DFT results

| compound | space group | case | method | remark | result | experiment |
|---|---|---|---|---|---|---|
| Rb4HgSb2 | R-3m | - | DFT-PBEsol | - | hole effective mass mh* harmonically averaged over directions 1.693 m₀; modulus of rigidity (Hill average) 5.35 GPa; Young's modulus (Voigt–Reuss–Hill average) 13.99 GPa; second-order elastic constant C11 20.84 GPa; second-order elastic constant C12 7.40 GPa | - |
| Se | C2221, No. 20 | - | HSE06+D3 | - | calculated Eg 2.22 eV | Se (P3121): band gap = 1.8 eV (298 K) |
| Zn5Se2Te3 | I-4m2 | - | DD-PBE0+SOC | - | calculated minimum direct energy gap 1.643 eV | - |
| Nb2FePtSn2 | I-42d, No. 122 | (100)-plane biaxial strain: +3%, cell clamped out of plane | DFT-HSE06 | without LO-TO splitting | highest Γ-point phonon frequency 250 cm⁻¹ | - |
| MgSc2SnN4 | I-42m | - | DFT-PBEsol | - | hole effective mass mh* harmonically averaged over directions 1.646 m₀; modulus of rigidity (Hill average) 46.41 GPa; Young's modulus (Voigt–Reuss–Hill average) 124.9 GPa; second-order elastic constant C11 166.2 GPa; second-order elastic constant C12 119.5 GPa | - |
| CdZn5S4Se2 | P3m1, No. 156 | - | Stillinger-Weber (force field) | - | mean atomic volume 21.6 A^3/atom | - |
| SrMgAl2Ge2 | P-3m1, No. 164 | - | PBEsol+SOC | - | DOS near EF (about ±0.2 eV) 0.296 states/eV per atom | - |
| Y3PdAl5 | P-62m | - | DFT-HSE06 | - | calculated Eg 0.00 eV | - |